MPB, on r2SCAN run on Li3VO4 (Pmn21), gap: own, wavelength: 1550, height: 310 finished: least pitch of two waveguides at 1550 nm = 2638 nm
MPB, on r2SCAN with the gap of HSE06 run on chalcopyrite BeSiAs2 (I-42d) finished: least pitch of two waveguides at 1550 nm = 1173 nm